{"compound": "gaseous AlMe2(iPr-amd)", "system": "name: (N,N'-diisopropylacetamidinato)dimethylaluminium", "method": "ωB97M-V//ωB97X-D3(BJ)", "weight of N-centered 2p orbitals in the vertical-ionization hole orbital [%]": 86, "weight of C-centered 2p orbitals in the vertical-ionization hole orbital [%]": 8, "rms radius of the orbital vacated by ionization without geometry relaxation [Å]": 1.9}
{"compound": "gaseous TaCl4(Me-amd)", "system": "name: tetrachloro(N,N'-dimethylacetamidinato)tantalum", "method": "ωB97M-V//ωB97X-D3(BJ)", "weight of N-centered 2p orbitals in the vertical-ionization hole orbital [%]": 77, "weight of H-centered 1s orbitals in the vertical-ionization hole orbital [%]": 10, "weight of Cl-centered 3p orbitals in the vertical-ionization hole orbital [%]": 8, "rms radius of the orbital vacated by ionization without geometry relaxation [Å]": 1.9}